First-principles data

At the r²SCAN level, Be3WN4 [P-43m] shows a shear modulus of 119 GPa and a Young's modulus of 297 GPa.
At the r²SCAN level, CuDyNiSi2 [No. 119] shows a shear modulus of 78 GPa and a Young's modulus of 196 GPa.
According to r²SCAN+rVV10, the Pb3SbTe2(01-11) surface [No. 164] has a surface energy of 0.37 J/m².
According to Boltzmann equation in r²SCAN, O6Os2Sr [No. 162] (temperature: 300, grain: 50) (remark: without scattering by spins) has a mean lattice thermal conductivity at 300 K by the Boltzmann equation in r2SCAN of 6.22 W/(m K), a lattice thermal conductivity in its worst direction at 300 K by the Boltzmann equation in r2SCAN of 3.33 W/(m K), a ratio of the best direction's lattice thermal conductivity to the worst's at 300 K by the Boltzmann equation in r2SCAN of 2.30 and a mean lattice thermal conductivity in r2SCAN at 300 K in grains of 50 nm of 3.7 W/(m K).